| Crystal | System | Method | Remark | E$_{mig}$ of the lowest-barrier single jump of N$_{2}$ at q = 0 [eV] |
|---|---|---|---|---|
| interstitial N$_{2}$ in a-InGaZnO with In:Ga:Zn = 2:1:1 | mean over sites next to voids | DFT-r2SCAN | a learned potential made the glass; not checked against measurements; a lower hop is often missed; one hop doesn't show how mobile it is | 1.83 |